Relaxed structures from a DFT study of F on O's site next to La on Zr's site in ZrSiO4 (I41/amd)

They can include metastable forms and reference structures, such as a clean host or a free molecule. Learned potentials proposed many of the starting structures, and made any amorphous part.

A periodic cell (FLaO119Si30Zr29, charge +1, net moment 1 μB), relaxed in HSE06:
180
Lattice="-9.9233 3.3078 -8.9489 3.3078 9.9233 8.9489 9.9233 -3.3078 -8.9489" pbc="T T T"
O -0.058 1.231 -15.972
Si -0.014 0.009 -14.91
O 1.225 3.307 -14.495
O 1.207 0.019 -13.842
Zr 3.31 -0.005 -13.404
Si 0.013 3.329 -13.431
O -3.227 2.083 -13.029
O 3.315 2.095 -12.979
O 0.002 2.117 -12.354
O 0.014 4.537 -12.351
Zr -0.005 0.047 -11.952
Si -3.075 3.308 -12.029
Si 3.33 3.315 -11.922
O 2.082 0.003 -11.515
O 4.521 -0.012 -11.51
O 2.088 6.632 -11.511
F -4.366 3.29 -11.012
O 2.113 3.32 -10.854
O 4.54 3.303 -10.854
O -2.031 3.319 -10.834
Si 3.301 -0.008 -10.446
Zr 0.06 3.334 -10.432
La -6.701 3.361 -10.43
Si 3.307 6.63 -10.439
O 6.61 -1.231 -10.028
O 6.631 1.196 -10.032
O -0.004 1.259 -10.026
O 0.013 5.403 -10.018
O 3.305 1.207 -9.377
O -3.346 1.269 -9.384
O -3.357 5.349 -9.395
O 3.317 5.407 -9.379
O 3.294 7.835 -9.351
Si 6.625 -0.016 -8.964
Zr 3.336 3.312 -8.961
Si -0.015 0.058 -8.945
Si 0.004 6.618 -8.946
Zr -3.227 3.308 -8.824
O -1.182 3.318 -8.505
O 1.241 3.318 -8.526
O 5.406 3.279 -8.525
O -7.898 3.339 -8.352
O -5.319 3.343 -8.404
O 1.204 0.02 -7.891
O 5.406 -0.013 -7.903
O 7.838 -0.003 -7.886
O -1.217 6.602 -7.882
O 1.215 6.616 -7.87
O 5.4 6.595 -7.865
O -5.368 6.561 -7.798
Zr 3.302 -0.008 -7.492
Si 6.621 3.297 -7.458
Zr 3.309 6.622 -7.46
Si -6.596 3.317 -7.395
Si 0.041 3.315 -7.441
Zr -3.283 6.615 -7.432
O 3.317 2.087 -7.065
O 3.318 4.529 -7.081
O -3.257 2.093 -7.005
O -3.23 4.521 -6.999
O 3.263 8.703 -7.014
O 6.604 -2.1 -6.391
O 0.021 2.098 -6.378
O 6.618 2.086 -6.384
O 0.009 4.528 -6.373
O 6.636 4.517 -6.39
O 0.003 8.698 -6.385
O -6.595 4.527 -6.315
Zr -0.01 0.011 -5.971
Zr 6.623 -0.005 -6.021
Si 3.318 3.315 -6.021
Zr 0.011 6.611 -5.963
Zr 6.608 6.618 -5.964
Si -3.286 3.305 -5.924
Zr -6.602 6.602 -5.912
O 2.087 -0.011 -5.61
O 4.543 -0.026 -5.615
O 8.715 0.027 -5.55
O -4.502 6.614 -5.524
O -2.076 6.624 -5.544
O 2.091 6.582 -5.533
O 4.517 6.596 -5.532
O 4.541 3.35 -4.955
O -4.511 3.314 -4.877
O -2.075 3.296 -4.857
O 2.1 3.343 -4.949
O 8.71 3.303 -4.891
O -2.091 9.891 -4.923
O 2.085 9.933 -4.876
Si 3.316 -0.028 -4.559
Zr 0.001 3.314 -4.467
Zr 6.638 3.332 -4.491
Si -3.285 6.61 -4.462
Si 3.303 6.604 -4.463
Zr -0.008 9.901 -4.482
O -0.034 1.219 -4.066
O 6.669 1.227 -4.074
O -0.007 5.402 -4.053
O 6.602 5.402 -4.053
O 0.012 7.83 -4.055
O -6.605 7.835 -4.047
O 6.6 7.83 -4.045
O 3.332 1.274 -3.594
O -3.353 1.215 -3.411
O -3.283 5.387 -3.4
O 9.87 5.393 -3.412
O -3.286 7.821 -3.391
O 3.296 7.85 -3.418
O 3.3 5.406 -3.345
Zr 3.323 3.288 -3.139
Zr -3.299 3.294 -2.97
Zr 9.923 3.32 -2.98
Si -0.002 6.616 -2.984
Si 6.583 6.617 -2.979
Zr -3.311 9.906 -2.99
O 1.243 3.348 -2.591
O 5.397 3.311 -2.604
O 7.826 3.287 -2.559
O -5.409 9.936 -2.574
O -1.206 9.935 -2.587
O -1.192 3.299 -2.55
O 1.22 9.944 -2.549
O 1.005 0.005 -1.865
O -1.204 6.615 -1.903
O 1.219 6.628 -1.915
O 5.375 6.643 -1.898
O 7.794 6.595 -1.9
Si 0.036 3.316 -1.493
Si 6.596 3.282 -1.502
Zr -3.296 6.586 -1.494
Zr 9.877 6.607 -1.496
Zr 3.273 6.768 -1.52
Si -0.009 9.952 -1.492
O 3.297 2.469 -1.168
O 9.907 4.521 -1.071
O 3.308 8.767 -1.077
O -3.295 10.995 -1.111
O -3.309 8.611 -1.043
O 3.548 4.841 -0.709
O 0.026 2.108 -0.409
O 0.051 4.534 -0.421
O 6.594 4.489 -0.418
O -0.013 8.74 -0.414
O 6.596 8.694 -0.425
Zr -0.02 6.629 0.001
Zr 6.636 6.593 -0.009
Zr 13.185 6.622 0.027
Si -3.31 9.842 0.003
Si 3.358 3.423 0.105
O -2.085 6.583 0.424
O 4.474 6.563 0.426
O 8.686 6.6 0.428
O 11.114 6.613 0.416
O 2.049 6.726 0.427
O 2.113 3.333 1.11
O -2.097 9.902 1.08
O 2.076 9.958 1.069
Zr 0.011 3.313 1.493
Si 3.23 6.616 1.516
Si 9.911 6.605 1.494
Zr -0.02 9.914 1.502
O 0.012 5.408 1.907
O 6.607 5.385 1.892
O -0.024 7.838 1.914
O 6.572 7.802 1.882
O 3.258 5.394 2.563
O 3.324 7.839 2.558
O -3.284 12.01 2.608
Si 0 6.619 2.984
Si 6.601 6.597 2.974
O -1.23 9.928 3.391
O 1.198 9.911 3.404
O 5.383 6.568 4.04
O 1.216 6.631 4.054
Zr 3.307 6.624 4.484
Si -0.024 9.92 4.472
O 3.262 8.716 4.877
O 6.625 8.648 5.401
Si 3.177 9.926 5.953
O 1.953 9.924 7

A periodic cell (FLaO119Si30Zr29), relaxed in HSE06:
180
Lattice="-9.9233 3.3078 -8.9489 3.3078 9.9233 8.9489 9.9233 -3.3078 -8.9489" pbc="T T T"
O -0.056 1.228 -15.966
O 1.228 3.306 -14.502
O 1.211 0.011 -13.846
Zr 3.308 0.005 -13.411
Si 0.018 3.315 -13.431
O -3.234 2.081 -13.024
O 3.315 2.098 -12.996
O 0.009 2.104 -12.353
O 0.015 4.526 -12.353
Si -3.073 3.306 -12.025
Zr -0.005 0.015 -11.935
Si 3.329 3.314 -11.933
O 2.086 0.01 -11.512
O 4.52 0.001 -11.511
O 2.086 6.621 -11.509
F -4.36 3.3 -11.005
O 2.115 3.318 -10.859
O 4.537 3.299 -10.858
O -2.027 3.311 -10.832
Si 3.303 0.001 -10.442
La -6.71 3.312 -10.445
Zr 0.065 3.317 -10.433
Si 3.306 6.621 -10.441
O 6.603 -1.234 -10.025
O -0.001 1.242 -10.019
O 6.628 1.19 -10.032
O 0.007 5.392 -10.018
O 3.305 1.217 -9.369
O -3.346 1.263 -9.383
O -3.342 5.355 -9.384
O 3.317 5.399 -9.375
O 3.29 7.826 -9.353
Si 6.62 -0.02 -8.96
Si -0.014 0.026 -8.949
Zr 3.338 3.312 -8.944
Si -0.006 6.608 -8.948
Zr 3.257 9.924 -8.917
Zr -3.233 3.307 -8.823
O -1.182 3.31 -8.501
O 1.242 3.314 -8.525
O 5.408 3.268 -8.522
O -5.314 3.311 -8.406
O -7.906 3.312 -8.35
O 1.204 0.009 -7.888
O 5.403 -0.007 -7.898
O 7.831 -0.007 -7.881
O -1.226 6.599 -7.881
O 1.207 6.606 -7.874
O 5.401 6.583 -7.871
Zr 3.299 0 -7.477
Si 6.627 3.292 -7.458
Zr 3.304 6.618 -7.46
Si -6.596 3.313 -7.407
Si 0.042 3.31 -7.438
Zr -3.31 6.628 -7.45
O 3.317 4.528 -7.055
O -3.25 2.091 -7.004
O 3.313 2.098 -7.039
O -3.244 4.523 -7.003
O 3.254 8.703 -7.019
O 6.598 -2.103 -6.386
O 0.027 2.095 -6.374
O 6.617 2.085 -6.38
O 0.012 4.525 -6.374
O 6.631 4.516 -6.393
O -0.004 8.695 -6.385
O -6.585 4.537 -6.341
Zr -0.007 0.004 -5.967
Zr 6.62 -0.005 -6.017
Si 3.316 3.32 -5.972
Zr -6.606 6.625 -5.962
Zr 0.002 6.607 -5.966
Zr 6.605 6.62 -5.968
Si 3.293 9.927 -5.958
Si -3.285 3.306 -5.927
O 2.087 0.001 -5.601
O 4.546 -0.001 -5.606
O 4.517 6.63 -5.552
O 8.716 0.015 -5.546
O -4.512 6.606 -5.55
O -2.086 6.622 -5.55
O 2.086 6.612 -5.55
O -4.512 3.31 -4.881
O -2.074 3.299 -4.861
O 8.707 3.302 -4.895
O 2.094 3.353 -4.907
O 4.542 3.356 -4.914
O -2.085 9.875 -4.916
O 2.085 9.925 -4.875
Si 3.318 0.002 -4.546
Zr 0.016 3.307 -4.46
Zr 6.62 3.33 -4.486
Si -3.299 6.604 -4.476
Si 3.302 6.631 -4.479
Zr -0.004 9.895 -4.479
O -0.053 1.213 -4.063
O 6.68 1.225 -4.071
O -0.003 5.398 -4.05
O 6.608 5.406 -4.062
O -6.606 7.835 -4.058
O 0.008 7.825 -4.057
O 6.599 7.834 -4.045
O 3.326 1.288 -3.572
O -3.36 1.213 -3.413
O -3.296 5.381 -3.412
O 3.305 5.422 -3.404
O 9.864 5.387 -3.413
O -3.304 7.814 -3.403
O 3.299 7.853 -3.414
Zr -3.303 3.288 -2.976
Zr 3.317 3.341 -3
Zr 9.922 3.311 -2.984
Si 0.001 6.613 -2.981
Si 6.588 6.618 -2.984
Zr -3.311 9.897 -3.001
O 1.217 3.307 -2.568
O 5.414 3.311 -2.586
O 7.834 3.285 -2.557
O -5.408 9.927 -2.574
O -1.207 9.922 -2.585
O 1.215 9.945 -2.55
O -1.211 3.297 -2.548
O 0.985 0.004 -1.858
O -1.21 6.61 -1.908
O 1.211 6.636 -1.907
O 5.378 6.62 -1.91
O 7.792 6.604 -1.903
Si 0.008 3.306 -1.484
Si 6.612 3.286 -1.493
Zr -3.297 6.573 -1.499
Zr 9.859 6.601 -1.486
Zr 3.295 6.666 -1.495
Si -0.01 9.945 -1.489
O 3.347 2.283 -1.116
O 9.903 4.512 -1.072
O 3.292 8.743 -1.08
O -3.287 10.955 -1.12
O 3.302 4.656 -1.036
O -3.309 8.582 -1.039
O -0.006 2.1 -0.398
O 0.017 4.528 -0.418
O 6.608 4.498 -0.417
O -0.011 8.735 -0.411
O 6.607 8.707 -0.423
Si 3.318 3.425 0.006
Zr 0.001 6.62 -0.001
Zr 6.588 6.612 0
Si -3.307 9.814 0.003
O -2.077 6.576 0.427
O 8.676 6.6 0.43
O 11.106 6.608 0.422
O 2.079 6.668 0.43
O 4.517 6.658 0.429
O 2.103 3.34 1.079
O 4.529 3.358 1.087
O -2.095 9.888 1.08
O 2.077 9.949 1.072
Zr 0.013 3.31 1.491
Si 3.298 6.639 1.495
Si 9.898 6.604 1.495
Zr -0.014 9.91 1.504
O 0.009 5.401 1.909
O 6.603 5.396 1.896
O -0.009 7.831 1.912
O 6.612 7.826 1.907
O 3.293 5.416 2.56
O 3.304 7.846 2.574
O -3.281 12.013 2.608
Si 0 6.613 2.983
Si 6.611 6.608 2.977
O -1.23 9.925 3.388
O 1.195 9.909 3.407
O 5.389 6.577 4.039
O 1.212 6.619 4.058
Zr 3.306 6.622 4.472
Si -0.028 9.916 4.474
O 3.257 8.711 4.886
O 6.633 8.64 5.377
Si 3.161 9.923 5.958
O 1.934 9.919 7.001

A periodic cell (FLaO119Si30Zr29, charge +1, net moment 1 μB), relaxed in DD-r2SCAN (25.7% exact exchange):
180
Lattice="-9.8774 3.2925 -8.9279 3.2925 9.8774 8.9279 9.8774 -3.2925 -8.9279" pbc="T T T"
O -0.059 1.227 -15.929
Si -0.013 0.008 -14.874
O 1.222 3.294 -14.454
O 1.205 0.019 -13.815
Zr 3.297 -0.005 -13.373
Si 0.014 3.315 -13.399
O -3.214 2.072 -12.991
O 3.302 2.085 -12.942
O 0.004 2.108 -12.329
O 0.014 4.518 -12.326
Si -3.061 3.292 -11.997
Zr -0.003 0.049 -11.924
Si 3.318 3.301 -11.893
O 2.074 0.003 -11.483
O 4.503 -0.012 -11.478
O 2.08 6.602 -11.478
F -4.34 3.272 -10.98
O -2.018 3.303 -10.812
O 2.107 3.306 -10.833
O 4.525 3.287 -10.833
Si 3.288 -0.008 -10.422
La -6.665 3.34 -10.407
Zr 0.063 3.32 -10.407
Si 3.294 6.599 -10.415
O 6.58 -1.228 -9.999
O 6.603 1.189 -10.004
O -0.001 1.257 -9.996
O 0.016 5.378 -9.988
O 3.292 1.204 -9.361
O -3.33 1.262 -9.368
O -3.343 5.322 -9.38
O 3.304 5.38 -9.362
O 3.281 7.799 -9.334
Si 6.595 -0.017 -8.942
Si -0.012 0.061 -8.924
Zr 3.325 3.296 -8.941
Si 0.008 6.587 -8.924
Zr -3.21 3.292 -8.807
O -1.173 3.303 -8.481
O 1.24 3.304 -8.5
O 5.384 3.26 -8.499
O -5.293 3.33 -8.377
O -7.861 3.326 -8.327
O 1.201 0.021 -7.878
O 5.381 -0.013 -7.889
O 7.804 -0.005 -7.872
O -1.21 6.57 -7.868
O 1.213 6.585 -7.855
O -5.34 6.525 -7.784
O 5.377 6.563 -7.85
Zr 3.288 -0.01 -7.474
Si -6.566 3.302 -7.376
Si 0.044 3.3 -7.423
Si 6.596 3.279 -7.44
Zr -3.262 6.584 -7.414
Zr 3.296 6.592 -7.442
O 3.306 4.509 -7.061
O -3.241 2.082 -6.985
O 3.304 2.074 -7.044
O -3.212 4.501 -6.979
O 3.249 8.662 -6.992
O 6.574 -2.09 -6.38
O 0.023 2.087 -6.368
O 6.591 2.074 -6.373
O 0.011 4.508 -6.363
O 6.609 4.496 -6.381
O 0.004 8.656 -6.374
O -6.563 4.508 -6.304
Zr -0.008 0.009 -5.956
Zr 6.592 -0.007 -6.005
Si 3.306 3.299 -6.009
Zr 6.579 6.586 -5.95
Si -3.269 3.289 -5.912
Zr -6.569 6.575 -5.892
Zr 0.015 6.58 -5.947
O 2.078 -0.013 -5.591
O 4.526 -0.027 -5.598
O 8.674 0.028 -5.529
O 2.084 6.55 -5.512
O -4.48 6.581 -5.506
O -2.062 6.593 -5.525
O 4.5 6.565 -5.511
O 4.523 3.335 -4.95
O -4.49 3.299 -4.872
O -2.063 3.279 -4.852
O 2.092 3.328 -4.944
O 8.673 3.286 -4.885
O -2.077 9.84 -4.916
O 2.076 9.888 -4.869
Si 3.304 -0.032 -4.55
Zr 0.003 3.298 -4.458
Zr 6.611 3.315 -4.482
Si -3.266 6.577 -4.451
Zr -0.006 9.854 -4.471
Si 3.291 6.574 -4.449
O -0.032 1.214 -4.05
O 6.635 1.221 -4.055
O -0.003 5.375 -4.037
O 6.575 5.375 -4.04
O -6.572 7.801 -4.031
O 0.017 7.793 -4.039
O 6.573 7.794 -4.031
O 3.321 1.265 -3.591
O -3.338 1.21 -3.408
O -3.263 5.358 -3.398
O 9.824 5.366 -3.408
O -3.268 7.782 -3.387
O 3.283 7.816 -3.412
O 3.288 5.381 -3.336
Zr 3.309 3.272 -3.139
Zr -3.281 3.277 -2.964
Zr 9.88 3.305 -2.972
Si 0.004 6.583 -2.975
Si 6.556 6.585 -2.973
Zr -3.294 9.855 -2.983
O 1.241 3.333 -2.58
O 5.37 3.297 -2.593
O -5.38 9.89 -2.563
O -1.199 9.884 -2.576
O -1.186 3.283 -2.539
O 7.791 3.272 -2.548
O 1.218 9.899 -2.538
O 1.001 0.003 -1.866
O -1.194 6.583 -1.902
O 1.22 6.595 -1.914
O 5.348 6.608 -1.906
O 7.757 6.564 -1.898
Si 0.039 3.299 -1.491
Si 6.566 3.268 -1.499
Zr -3.276 6.552 -1.49
Zr 9.827 6.576 -1.489
Zr 3.266 6.746 -1.51
Si -0.007 9.903 -1.488
O 3.277 2.452 -1.167
O 9.864 4.501 -1.062
O 3.292 8.732 -1.071
O -3.277 10.94 -1.103
O -3.291 8.567 -1.034
O 3.528 4.781 -0.727
O 0.028 2.096 -0.413
O 0.055 4.512 -0.424
O 6.561 4.468 -0.42
O -0.007 8.697 -0.418
O 6.566 8.654 -0.429
Zr -0.012 6.597 0.002
Zr 6.59 6.564 -0.006
Zr 13.123 6.591 0.026
Si -3.292 9.793 0.005
Si 3.34 3.375 0.114
O -2.069 6.549 0.429
O 4.46 6.535 0.416
O 8.642 6.568 0.434
O 11.062 6.582 0.421
O 2.051 6.682 0.428
O 2.101 3.309 1.107
O -2.083 9.853 1.074
O 2.067 9.914 1.061
Zr 0.008 3.297 1.491
Si 3.24 6.589 1.504
Si 9.862 6.574 1.491
Zr -0.017 9.868 1.5
O 0.016 5.379 1.908
O 6.573 5.358 1.894
O -0.017 7.801 1.914
O 6.549 7.77 1.888
O 3.257 5.368 2.548
O 3.31 7.804 2.549
O -3.268 11.953 2.596
Si 0.005 6.587 2.977
Si 6.574 6.567 2.968
O -1.223 9.88 3.387
O 1.195 9.866 3.403
O 5.362 6.538 4.028
O 1.215 6.597 4.041
Zr 3.295 6.595 4.471
Si -0.023 9.874 4.462
O 3.247 8.675 4.872
O 6.601 8.604 5.383
Si 3.162 9.88 5.94
O 1.943 9.879 6.98

A periodic cell (FLaO119Si30Zr29), relaxed in DD-r2SCAN (25.7% exact exchange):
180
Lattice="-9.8774 3.2925 -8.9279 3.2925 9.8774 8.9279 9.8774 -3.2925 -8.9279" pbc="T T T"
O -0.055 1.224 -15.924
Si -0.013 0.004 -14.872
O 1.225 3.291 -14.463
O 1.209 0.012 -13.819
Zr 3.295 0.005 -13.379
Si 0.02 3.3 -13.399
O -3.22 2.07 -12.985
O 3.302 2.087 -12.96
O 0.012 2.093 -12.329
O 0.018 4.506 -12.328
Si -3.059 3.291 -11.994
Zr -0.003 0.016 -11.907
Si 3.317 3.299 -11.905
O 2.078 0.01 -11.48
O 4.503 0 -11.478
O 2.078 6.591 -11.477
F -4.333 3.283 -10.973
O -2.013 3.296 -10.811
O 2.108 3.303 -10.838
O 4.521 3.283 -10.837
Si 3.29 0.002 -10.417
La -6.671 3.297 -10.42
Zr 0.068 3.302 -10.408
Si 3.293 6.591 -10.416
O 6.575 -1.23 -9.996
O 0.002 1.238 -9.99
O 6.6 1.184 -10.004
O 0.01 5.366 -9.989
O 3.292 1.212 -9.352
O -3.33 1.258 -9.368
O -3.326 5.329 -9.369
O 3.305 5.373 -9.358
O 3.277 7.791 -9.336
Si -0.011 0.026 -8.928
Si 6.592 -0.02 -8.939
Zr 3.326 3.296 -8.923
Si -0.003 6.578 -8.926
Zr 3.244 9.879 -8.898
Zr -3.216 3.292 -8.807
O -1.174 3.294 -8.478
O 1.241 3.299 -8.5
O 5.385 3.252 -8.497
O -5.286 3.296 -8.379
O -7.868 3.297 -8.324
O 1.202 0.01 -7.874
O 5.38 -0.007 -7.884
O 7.799 -0.007 -7.867
O -1.219 6.568 -7.868
O 1.205 6.576 -7.861
O 5.377 6.552 -7.857
Zr 3.287 0 -7.46
Si -6.564 3.298 -7.388
Si 0.044 3.295 -7.421
Si 6.599 3.276 -7.44
Zr -3.293 6.597 -7.432
Zr 3.291 6.588 -7.442
O -3.232 2.08 -6.985
O 3.3 2.087 -7.016
O -3.227 4.503 -6.983
O 3.304 4.509 -7.033
O 3.24 8.662 -6.997
O 6.571 -2.092 -6.376
O 0.03 2.085 -6.364
O 6.59 2.074 -6.369
O 0.014 4.506 -6.364
O 6.603 4.496 -6.383
O -0.001 8.654 -6.375
O -6.552 4.517 -6.331
Zr -0.005 0.005 -5.952
Zr 6.592 -0.006 -6.001
Si 3.303 3.305 -5.958
Zr 0.005 6.577 -5.952
Zr 6.577 6.589 -5.954
Si -3.267 3.291 -5.915
Zr -6.573 6.595 -5.948
O 2.079 0.001 -5.582
O 4.529 -0.001 -5.589
O 8.676 0.016 -5.526
O -4.49 6.575 -5.531
O -2.073 6.591 -5.531
O 2.078 6.581 -5.531
O 4.499 6.6 -5.533
O -4.49 3.294 -4.876
O -2.061 3.283 -4.856
O 2.086 3.338 -4.901
O 4.524 3.342 -4.907
O 8.668 3.285 -4.888
O -2.072 9.828 -4.909
O 2.076 9.88 -4.868
Si 3.306 0.002 -4.535
Zr 6.591 3.315 -4.475
Si -3.281 6.572 -4.465
Si 3.289 6.601 -4.469
Zr -0.002 9.849 -4.469
Zr 0.018 3.291 -4.45
O 6.648 1.22 -4.053
O -0.051 1.208 -4.049
O -0.001 5.372 -4.035
O 6.58 5.38 -4.047
O -6.573 7.8 -4.043
O 0.01 7.79 -4.042
O 6.571 7.8 -4.03
O 3.317 1.283 -3.569
O -3.343 1.207 -3.409
O -3.278 5.354 -3.409
O 3.292 5.398 -3.4
O 9.82 5.361 -3.409
O -3.286 7.777 -3.399
O 3.286 7.819 -3.411
Zr -3.286 3.272 -2.969
Zr 3.304 3.327 -2.992
Zr 9.879 3.296 -2.977
Si 0.003 6.583 -2.974
Si 6.559 6.587 -2.977
Zr -3.293 9.85 -2.993
O 1.215 3.291 -2.556
O 5.39 3.299 -2.575
O -5.38 9.882 -2.562
O -1.2 9.873 -2.574
O -1.204 3.281 -2.538
O 7.802 3.27 -2.546
O 1.213 9.899 -2.539
O 0.984 0.004 -1.859
O -1.203 6.579 -1.909
O 1.209 6.606 -1.908
O 5.354 6.589 -1.91
O 7.758 6.573 -1.903
Si 0.01 3.29 -1.48
Si 6.583 3.272 -1.49
Zr -3.279 6.54 -1.495
Zr 3.282 6.637 -1.492
Zr 9.815 6.571 -1.481
Si -0.008 9.898 -1.486
O 3.337 2.274 -1.108
O 9.86 4.492 -1.064
O 3.28 8.703 -1.072
O -3.267 10.902 -1.111
O 3.289 4.636 -1.028
O -3.292 8.54 -1.031
O -0.004 2.089 -0.402
O 0.02 4.508 -0.422
O 6.58 4.478 -0.421
O -0.009 8.693 -0.414
O 6.579 8.666 -0.427
Si 3.305 3.41 0.007
Zr 0.004 6.589 -0.001
Zr 6.56 6.581 0
Si -3.289 9.767 0.004
O -2.064 6.544 0.431
O 2.07 6.638 0.434
O 4.499 6.628 0.433
O 8.637 6.57 0.434
O 11.058 6.578 0.425
O 2.094 3.325 1.072
O 4.511 3.344 1.08
O -2.082 9.841 1.074
O 2.069 9.904 1.064
Zr 0.015 3.295 1.488
Si 3.285 6.609 1.492
Si 9.854 6.573 1.491
Zr -0.012 9.864 1.501
O 0.012 5.375 1.91
O 6.574 5.37 1.896
O -0.007 7.796 1.913
O 6.584 7.791 1.908
O 3.28 5.39 2.549
O 3.29 7.812 2.563
O -3.264 11.956 2.597
Si 0.002 6.582 2.977
Si 6.582 6.577 2.97
O -1.223 9.88 3.385
O 1.193 9.863 3.405
O 5.365 6.547 4.025
O 1.21 6.588 4.044
Zr 3.293 6.592 4.462
Si -0.026 9.87 4.463
O 3.244 8.67 4.88
O 6.608 8.599 5.359
Si 3.15 9.877 5.944
O 1.928 9.873 6.98

A periodic cell (FLaO119Si30Zr29), relaxed in r2SCAN:
180
Lattice="-9.9343 3.3114 -8.9818 3.3114 9.9343 8.9818 9.9343 -3.3114 -8.9818" pbc="T T T"
O -0.054 1.231 -16.021
Si -0.012 0.004 -14.962
O 1.233 3.31 -14.551
O 1.217 0.011 -13.902
Zr 3.314 0.005 -13.46
Si 0.02 3.319 -13.48
O -3.239 2.081 -13.065
O 3.321 2.098 -13.039
O 0.012 2.104 -12.403
O 0.019 4.533 -12.402
Si -3.075 3.31 -12.067
Zr -0.002 0.015 -11.978
Si 3.336 3.317 -11.977
O 2.089 0.01 -11.55
O 4.53 0.001 -11.548
O 2.089 6.629 -11.547
F -4.361 3.302 -11.04
O -2.024 3.315 -10.876
O 2.119 3.322 -10.903
O 4.547 3.302 -10.903
Si 3.309 0.001 -10.48
La -6.711 3.316 -10.483
Zr 0.068 3.321 -10.471
Si 3.312 6.628 -10.479
O 6.612 -1.238 -10.057
O 0.002 1.245 -10.05
O 6.638 1.192 -10.064
O 0.009 5.396 -10.05
O 3.31 1.22 -9.408
O -3.348 1.265 -9.424
O -3.345 5.359 -9.425
O 3.324 5.403 -9.414
O 3.296 7.837 -9.392
Si -0.011 0.026 -8.981
Si 6.63 -0.02 -8.992
Zr 3.345 3.315 -8.977
Si -0.003 6.616 -8.98
Zr 3.265 9.935 -8.951
Zr -3.237 3.311 -8.861
O 1.247 3.318 -8.552
O -1.183 3.313 -8.529
O 5.415 3.271 -8.549
O -7.913 3.316 -8.377
O -5.316 3.315 -8.432
O 1.21 0.009 -7.921
O 5.41 -0.007 -7.93
O 7.844 -0.007 -7.914
O -1.227 6.607 -7.915
O 1.213 6.613 -7.908
O 5.407 6.591 -7.904
Zr 3.306 0 -7.504
Si 0.043 3.314 -7.466
Si 6.637 3.295 -7.485
Zr -3.312 6.634 -7.477
Zr 3.31 6.626 -7.487
Si -6.602 3.317 -7.433
O 3.319 2.098 -7.059
O 3.323 4.535 -7.076
O -3.252 2.091 -7.027
O -3.246 4.531 -7.026
O 3.259 8.711 -7.039
O 6.609 -2.103 -6.414
O 0.029 2.096 -6.402
O 6.627 2.085 -6.407
O -6.59 4.544 -6.369
O 0.013 4.532 -6.402
O 6.641 4.523 -6.421
O 0 8.703 -6.413
Zr -0.005 0.005 -5.988
Zr 6.629 -0.005 -6.037
Si -3.286 3.31 -5.951
Si 3.322 3.324 -5.994
Zr -6.611 6.632 -5.984
Zr 0.005 6.615 -5.988
Zr 6.615 6.627 -5.99
O 2.09 0.001 -5.615
O 4.555 -0.001 -5.622
O 8.725 0.016 -5.56
O -4.517 6.614 -5.565
O -2.084 6.63 -5.565
O 2.089 6.618 -5.565
O 4.526 6.637 -5.567
O -4.517 3.314 -4.905
O -2.073 3.302 -4.884
O 8.717 3.305 -4.917
O 2.097 3.357 -4.93
O 4.551 3.361 -4.937
O -2.083 9.885 -4.939
O 2.088 9.937 -4.897
Si 3.325 0.002 -4.562
Zr 0.018 3.31 -4.477
Zr 6.629 3.334 -4.502
Si -3.3 6.611 -4.492
Si 3.308 6.637 -4.495
Zr -0.002 9.906 -4.496
O -0.05 1.216 -4.074
O 6.685 1.228 -4.078
O -0.001 5.402 -4.06
O 6.619 5.411 -4.072
O -6.611 7.846 -4.068
O 0.011 7.835 -4.067
O 6.609 7.845 -4.055
O 3.335 1.29 -3.588
O -3.362 1.216 -3.429
O -3.297 5.385 -3.429
O 3.311 5.426 -3.42
O 9.877 5.392 -3.429
O -3.305 7.824 -3.419
O 3.305 7.864 -3.431
Zr -3.305 3.292 -2.987
Zr 3.323 3.344 -3.01
Zr 9.936 3.315 -2.995
Si 0.003 6.62 -2.992
Si 6.597 6.625 -2.995
Zr -3.312 9.908 -3.011
O -1.212 3.3 -2.553
O 1.223 3.31 -2.572
O 5.42 3.318 -2.591
O 7.847 3.289 -2.562
O -5.409 9.938 -2.578
O -1.208 9.93 -2.59
O 1.221 9.956 -2.555
O 0.993 0.004 -1.872
O -1.211 6.618 -1.92
O 1.217 6.644 -1.919
O 5.384 6.627 -1.921
O 7.805 6.611 -1.914
Si 0.01 3.309 -1.489
Si 6.621 3.291 -1.499
Zr -3.298 6.579 -1.504
Zr 9.872 6.609 -1.49
Zr 3.301 6.674 -1.501
Si -0.007 9.955 -1.495
O 3.356 2.283 -1.114
O 9.916 4.519 -1.071
O 3.299 8.751 -1.079
O -3.286 10.969 -1.117
O 3.307 4.663 -1.035
O -3.311 8.59 -1.038
O -0.005 2.1 -0.404
O 0.02 4.535 -0.424
O 6.617 4.505 -0.423
O -0.009 8.742 -0.416
O 6.617 8.714 -0.429
Si 3.324 3.428 0.007
Zr 0.004 6.628 -0.001
Zr 6.598 6.619 0
Si -3.308 9.825 0.004
O -2.076 6.582 0.433
O 8.687 6.608 0.437
O 11.123 6.616 0.427
O 2.082 6.677 0.436
O 4.526 6.665 0.435
O 2.105 3.343 1.079
O 4.538 3.362 1.087
O -2.093 9.899 1.081
O 2.08 9.96 1.071
Zr 0.015 3.314 1.497
Si 3.304 6.647 1.501
Si 9.912 6.611 1.5
Zr -0.012 9.922 1.509
O 0.012 5.405 1.921
O 6.612 5.4 1.907
O -0.007 7.842 1.924
O 6.622 7.837 1.919
O 3.299 5.42 2.565
O 3.31 7.857 2.579
O -3.283 12.024 2.613
Si 0.003 6.621 2.995
Si 6.62 6.615 2.988
O -1.231 9.937 3.405
O 1.201 9.92 3.425
O 5.395 6.585 4.05
O 1.218 6.626 4.069
Zr 3.312 6.629 4.488
Si -0.026 9.927 4.49
O 3.264 8.719 4.909
O 6.645 8.648 5.394
Si 3.168 9.934 5.979
O 1.939 9.929 7.023
